{"compound": "wurtzite GaN", "space_group": "P6_3mc, hexagonal", "system": "substitutional palladium impurity at the gallium site (PdGa), overall spin moment 3 μB when the defect charge is 0, 2 μB when it is -1", "method": "HSE06 + one-dimensional multiphonon theory", "remark": "other routes probably dominate; such values missed their lab check badly, and real capture can be far faster", "σ_p (direct multiphonon, 300 K, q = -1) [cm²]": 3.4e-23, "σ_p (direct multiphonon, 150 K, q = -1) [cm²]": 1.3e-23, "σ_p (direct multiphonon, 450 K, q = -1) [cm²]": 2e-22, "direct multiphonon hole capture coefficient at 300 K for the defect in charge state -1 [cm³/s]": 3.5e-16, "apparent activation energy E_σ for hole capture at charge -1, from the cross-section near 300 K [eV]": 0.08}
{"compound": "orthorhombic intermetallic ZrAu3", "space_group": "Pmmn, orthorhombic", "system": "r²SCAN geometry, a < c < b setting", "method": "LAK", "ρ₀λ product along a (constant mean free path approximation) [×10⁻¹⁶ Ω m²]": 16.9, "ρ₀λ product along b (constant mean free path approximation) [×10⁻¹⁶ Ω m²]": 9.44, "product of bulk resistivity and electron mean free path for current along c, with constant mean free path [×10⁻¹⁶ Ω m²]": 19.8, "resistivity-mean free path product ρλ in the constant-λ approximation (from the orientationally averaged conductivity) [×10⁻¹⁶ Ω m²]": 13.9}
{"compound": "a-SiO2 (1 OH per 6 Si, Si36O75H6 supercell)", "system": "one HF molecule, most stable site in a single supercell, center 2.51 Å from the nearest unperturbed host atom, shortest guest–host distance d(H–O) = 1.81 Å, static", "method": "r²SCAN+rVV10", "remark": "the glass is a bond-switching model", "sum of the net Bader charges of the molecule's atoms [e]": -0.02, "guest molecule bond length [Å]": 0.950, "max. glass-atom displacement [Å]": 0.91, "strain energy of the glass network [eV]": 0.11}
{"compound": "interstitial O2 in low-density a-InGaZnO4 (5.53 g/cm³)", "system": "adjacent to a void, where the charge 0 state is a triplet O2 molecule with no metal bound to either O", "method": "DD-PBE0", "remark": "a learned potential made the glass; not checked against measurements, and a related check on crystals missed; one site in one model; includes a lasting rearrangement of the glass", "correlation energy U [eV]": -0.01}
{"compound": "subsurface interstitial H under the Si-terminated CoSi2(111) surface", "system": "the most weakly bound atom of an adsorbed layer of 10.1 H atoms/nm² (5 per cell), with the others left on the surface, most stable site 2.58 to 5.16 Å deep", "method": "r²SCAN+rVV10 on rescaled rev-vdW-DF2 geometries", "remark": "the same calculation in rev-vdW-DF2 missed its lab check on pure metals; the thin clean slab is slightly more stable with its upper planes slid", "energy relative to the adsorbed state H* [eV]": 1.30}
{"compound": "monoclinic HfO2", "space_group": "P21/c", "system": "Si on Hf's site, charge +1, spin 1/2, about C1 symmetry, nucleus: Hf with 7 O at 2.05 to 2.23 Å, 2.19 Å from the atom with the most spin", "method": "HSE06", "remark": "the isotropic part lacks core polarization", "smallest-magnitude principal value of the ¹⁷⁷Hf hyperfine tensor [MHz]": -8.14, "¹⁷⁷Hf principal hyperfine coupling constant (middle by magnitude) [MHz]": -8.83, "largest-magnitude principal value of the ¹⁷⁷Hf hyperfine tensor [MHz]": -9.07}
{"compound": "OH- and H-passivated Si(100)-2×1 (one of each per dimer, OH lining one side of the row and H the other)", "system": "C atom (in a molecule with no bond to the surface; bonded to 3 H and C) of intact adsorbed acetic acid, adsorbed at a surface density of 0.85 × 10¹⁴ per cm²", "method": "r²SCAN ΔSCF on r²SCAN+rVV10 geometries", "remark": "not checked against measurements; at best metastable, as a reacted form is lower", "C 1s core-level shift with respect to C bound to 3 H and another C in gaseous AcOH [eV]": -1.38, "C 1s chemical shift in the initial-state approximation, referenced to carbon bonded to 3 H and one C in the free AcOH molecule [eV]": 0.00, "C 1s BE shift due to final-state effects (ref. C bound to 3 H and C in AcOH vapour) [eV]": -1.38}
{"compound": "gas-phase ion-pair formation e⁻ + Ta(NEt2)3 → Ta(NEt2)2⁺ (rearranged) + NEt2⁻ + e⁻", "method": "ωB97M-V//ωB97X-D3(BJ)", "remark": "not checked against measurements; a ground state's spin is unsure; spin-contaminated", "0 K thermochemical threshold energy [eV]": 8.47}
{"compound": "amorphous In-Ga-Zn oxide (In:Ga:Zn = 3:1:2)", "system": "In atom (bonded to 5 O; 3.56 Å from the defect) at interstitial H (charge -1; as H on metal; nearest metals Zn at 1.6 Å, Zn at 1.7 Å, Ga at 3.1 Å, In at 3.3 Å and In at 3.3 Å)", "method": "r²SCAN", "remark": "such values missed their lab check, which had only other elements; a learned potential made the glass; usually not the lowest form at this charge", "C_Q (e²qQ/h) of ¹¹⁵In [MHz]": -188, "quadrupolar asymmetry parameter η_Q": 0.89}
{"compound": "an isolated pair of neutral Cl and Nb atoms", "system": "lowest electronic state found, head-on collision, by centre-of-mass energy", "method": "scalar-relativistic Hartree-Fock", "remark": "not checked against measurements", "closest-approach distance at 1000 eV [Å]": 0.545, "closest-approach distance at 3000 eV [Å]": 0.3722}
{"compound": "wet-etch step in which aqueous OH⁻ breaks the Si(OH)-Si dimer backbond of the H-capped Si9 cage cut from Si(100)", "system": "microsolvated by 3 extra waters, 1 mol/L etchant, associative route", "method": "ωB97M-V/SMD//B3LYP-D4", "remark": "this method missed its lab check", "electronic energy of the reactant complex relative to the isolated reactants [kJ/mol]": -81.9, "E_elec rel. to isolated reactants (TS1, Si-O formation/H transfer) [kJ/mol]": -36.3, "E_el(INT1, adduct) − E_el(separated reactants) [kJ/mol]": -71.9, "ΔE_el(TS2, Si–Si cleavage) vs. separated reactants [kJ/mol]": -65.2, "ΔE_el(separated reactants → IM2, bond broken and new group on the central atom) [kJ/mol]": -86.7, "ΔE(TS3, H transfer) relative to isolated reactants [kJ/mol]": -60.5}
{"compound": "amorphous-phase Ta2O5", "system": "one H2 molecule, at the bottleneck of one simulation cell, within a ring of 5 Ta and 5 O, centered 1.48 Å from the nearest atom of the unperturbed glass, shortest contact H···O 2.12 Å", "method": "transition-state theory on r²SCAN+rVV10", "remark": "not checked against measurements; a learned potential made the glass; uncertain by an order of magnitude or more; a real film may be far more permeable", "common logarithm of that cell's permeation coefficient in mol/(m s Pa) for a dilute gas at 25 °C": -32.3, "common logarithm of that cell's permeation coefficient in mol/(m s Pa) for a dilute gas at 200 °C": -25.2, "common logarithm of that cell's permeation coefficient in mol/(m s Pa) for a dilute gas at 400 °C": -21.6}
{"compound": "amorphous SiO2 with 4.1 OH/nm²", "system": "reaction O-H* + Ru(PhEt)(Et-chd) → O-Ru(PhEt)(Et-chd·H)* (Ru(PhEt)(Et-chd) = (1-ethyl-1,4-cyclohexadiene)(ethylbenzene)ruthenium) at a full inhibitor layer of trimethoxy(propyl)silane (bound by Si(nPr)(OMe)3 + H* → SiC5H13O2* + CH4O; 2.8 per nm²), less one molecule per cell,, supercell area 1.45 nm², p_gas = 10 Pa", "method": "transition-state theory on HSE06-D3(BJ)//r²SCAN+rVV10", "remark": "not checked against measurements; from a constrained structure, not a true saddle; one patch of a glass that a learned potential made; the product can fall back, so it assumes a further step that takes 1 s; the slab has a lower form; with estimated vibrations", "log10(net TOF / s⁻¹) at 150 °C, without competing reactions": -20.9, "log10(net TOF / s⁻¹) at 250 °C, without competing reactions": -19.6, "log10(net TOF / s⁻¹) at 350 °C, without competing reactions": -19.1}
{"compound": "rock-salt YSe", "method": "PBEsol + Boltzmann transport with electron-phonon scattering", "remark": "the same calculation in r2SCAN missed its lab check; the lattice has imaginary phonons at 295 K in one or more functionals; the phonons aren't converged", "electron-phonon resistivity ρ_e-ph at T = 295 K [μΩ·cm]": 27.8, "carrier mean free path of the electrons at 295 K, as the ρλ product over the electron-phonon resistivity [nm]": 3.75}
{"compound": "Re-doped Σ13 (431)[-111] symmetric tilt grain boundary in bcc Mo", "system": "Γ = 1/1.01 atoms/nm²", "method": "r²SCAN", "remark": "this method missed its lab check", "E_seg,min (from a bulk Mo substitutional site, negative if bound) [eV]": -0.36}
{"compound": "gas-phase reaction SiMe3(OEt) + H2O → SiMe3(OH) + EtOH", "method": "PBE0-D3(BJ)", "transition-state imaginary wavenumber (magnitude) [cm-1]": 501, "d(O-H) of the breaking bond in the transition state [Å]": 1.348, "d(Si-O) of the breaking bond in the transition state [Å]": 1.910, "transition-state O-H bond length (bond being formed) [Å]": 1.079, "transition-state Si-O bond length (bond being formed) [Å]": 1.943}
{"compound": "gas-phase reaction WOBr4 + NH3 → WOBr3(NH2) + HBr", "method": "CCSD(T)//ωB97M-V", "remark": "not checked against measurements; the barrier from the reactants' complex may be much higher", "H_TS − ΣH(separated reactants) at 298 K, one step [kJ/mol]": 59.6}
{"compound": "pair of neutral Si and Ba atoms in vacuum", "system": "most stable electronic state found, E = 0 for the dissociated atoms", "method": "scalar-relativistic r²SCAN", "remark": "not checked against measurements", "E_int at R = 1.2 Å [eV]": 73.49, "E_int at R = 1.3 Å [eV]": 50.02, "E_int at R = 1.4 Å [eV]": 33.48, "E_int at R = 1.5 Å [eV]": 22.02, "E_int at R = 1.6 Å [eV]": 14.19, "E_int at R = 1.8 Å [eV]": 5.278}
{"compound": "cubic Ir", "space_group": "Fm-3m, cubic", "system": "randomly distributed P_Ir substitutional defects, 2.9 for every 100 atomic sites of the perfect crystal", "method": "r²SCAN on PBEsol geometries", "N(E_F) [states/(eV atom)]": 0.86}
{"compound": "Hf(MeCp)2Me(OMe) adsorbed on bare β-Mo2N(001)", "system": "coverage 0.69 per nm², reacted: split into HfC13H17O (on Mo) and CH3 (on Mo), 1 Hf-C bond opened", "method": "rev-vdW-DF2", "remark": "the same calculation in r2SCAN+rVV10 missed its lab check; the surface is metastable, as it has a lower form; other products may be lower", "energy change on reactive adsorption of the gas-phase molecule (negative if exothermic) [eV]": -2.30}
{"compound": "Ag at the Σ7 (321)[-111] symmetric tilt grain boundary in fcc Cu", "system": "substituting for Cu, 1.05 solute atoms per nm²", "method": "r²SCAN", "minimum Ag-Cu distance [Å]": 2.58, "net atomic charge of the Ag solute from Bader analysis [e]": -0.07, "segregation-induced normal expansion of the grain boundary, relative to the undecorated boundary [Å]": 0.05}
{"compound": "reaction TiI4* + SiI3* → TiI3* + SiI4* on Si-terminated TiSi(210) (axes b < c < a)", "method": "harmonic transition-state theory on optB88-vdW//rev-vdW-DF2", "remark": "the same calculation in rev-vdW-DF2 missed its lab check on barriers; an adsorbate has partly split; close to its periodic image, so may depend on the cell's size; a lower path, on which other bonds change too, may exist; a much lower path may exist", "log10 of the forward rate coefficient in s⁻¹ per surface site at 200 °C, for unit coverages of the reactants": -13.5, "log10 of the forward rate coefficient in s⁻¹ per surface site at 300 °C, for unit coverages of the reactants": -9.1, "log10 of the forward rate coefficient in s⁻¹ per surface site at 400 °C, for unit coverages of the reactants": -5.9, "log10(k_rev/s⁻¹) at 300 °C, per site at unit coverages": -8.2}
{"compound": "rhombohedral lead zirconium titanium oxide (Pb2ZrTiO6)", "space_group": "R3m, rhombohedral", "system": "substitutional antimony impurity at the zirconium site (SbZr)", "method": "r²SCAN", "net atomic charge of Sb from Bader analysis, defect charge state +1 [e]": 3.07}
{"compound": "a-Si3N4 with 4.3 NH2/nm² and 4.3 NH/nm²", "system": "reaction [C2H3O2]* + Hf(NMe2)4 → NMe2* + [C2H3O2]Hf(NMe2)3 (Hf(NMe2)4 = tetrakis(dimethylamido)hafnium) at a full inhibitor layer of acetic acid (bound by AcOH + NH2* → C2H3O2* + NH3; 4.3 per nm²), less one molecule per cell,, A = 1.16 nm² per cell", "method": "rev-vdW-DF2//r²SCAN+rVV10", "remark": "not checked against measurements; its edge-sharing tetrahedra may be unusually reactive; one patch of a glass that a learned potential made; the slab has a lower form", "reaction energy before product desorption, relative to the separated reactants [eV]": -1.57}
{"compound": "orthorhombic Si2ON2", "space_group": "Cmc2_1, orthorhombic", "system": "substitutional hydrogen impurity at the oxygen site (HO)", "method": "DD-RSH-CAM", "remark": "the carriers may be the host's own; a charge may not be stable; this method missed its lab check on levels", "FWHM at 300 K of the luminescence from hole capture by a centre of charge 0 [eV]": 0.72}
{"compound": "the reaction Ta(NH)Cl5* → Ta(NH)Cl4* + Cl* on N-terminated ε-TaN(10-11)", "method": "RPBE//rev-vdW-DF2", "remark": "this method puts whole depositions too far uphill; a bond is so stretched that an adsorbate may be little more than its pieces", "Δ_rE for separately adsorbed species [eV]": -2.32}
{"compound": "solid Sn(C4H10Se)2Cl4 (C4H10Se has SMILES CC[Se]CC)", "system": "molecular solid crystallizing in P21/c, primitive cell containing 2 formula units", "method": "rev-vdW-DF2", "remark": "this method missed its lab check on differences between like compounds; this functional's sublimation energies depend on the pseudopotentials", "electronic sublimation energy (no vibrational corrections) [kJ/mol]": 161.9, "ΔH_sub(298 K) [kJ/mol]": 157.7, "intermolecular cohesive energy (molecules fixed in their crystal conformation) [kJ/mol]": 173.1, "energy change on relaxing an isolated molecule from its crystal geometry [kJ/mol]": -11.2}
{"compound": "hafnon (HfSiO4)", "system": "aluminum interstitial defect (Al_i)", "method": "DD-RSH-CAM", "remark": "the guest may have taken a host atom's site", "minimum Al–O interatomic distance in charge state -1 [Å]": 1.67, "minimum Al–O interatomic distance in charge state -3 [Å]": 1.70}
{"compound": "pair of neutral P and Zr atoms in vacuum", "system": "lowest state identified, spin-unrestricted SCF", "method": "scalar-relativistic MP2", "remark": "unlike r2SCAN's", "N↑ − N↓ at 1 Å separation": 1, "N↑ − N↓ at 1.4 Å separation": 1, "N↑ − N↓ at 1.5 Å separation": 1}
{"compound": "amorphous Al2O3 between TaN(001) electrodes with 4.8 more O per nm²", "system": "O atom (bonded to 4 Al at 1.87 to 2.01 Å; 3.8 Å into the amorphous Al2O3 from the electrode's outer plane) in a stack", "method": "LAK ΔSCF on r²SCAN geometries", "remark": "atoms' shifts narrowly missed their lab check; one small model of the interface; the stack has a lower, rebuilt form; the shift's zero is unsure by a few tenths of an eV", "ΔE_B(O 1s) relative to the a-Al2O3 average taken 3–5.5 Å from the metal electrode [eV]": 1.45}
{"compound": "non-crystalline In–Ga–Zn oxide with [In]:[Ga]:[Zn] = 10:1:1", "system": "In atom (bonded to 4 O; to 5 O without the defect; 2.62 Å from the defect) at an O vacancy (charge 0; the missing O was bonded to 2 In and 1 Ga; nearest metals Ga at 1.8 Å, In at 2.1 Å, In at 2.6 Å, In at 3.1 Å and In at 3.2 Å)", "method": "r²SCAN", "remark": "not checked against measurements; a learned potential made the glass; it may ionize in a larger cell; with the core hole its sign may differ", "In 1s XPS binding energy shift (initial-state approximation) referenced to the mean of all In sites in the defect-free film [eV]": 0.45, "initial-state In 1s core-level binding energy shift relative to the same atom in the defect-free structure [eV]": 0.34}
{"compound": "HBr on an unsupported h-BN monolayer", "system": "undissociated, 0.74 molecules/nm²", "method": "HSE06-D3//r²SCAN+rVV10", "remark": "not checked against measurements", "adsorption energy, negative when adsorption is favourable [eV]": -0.22}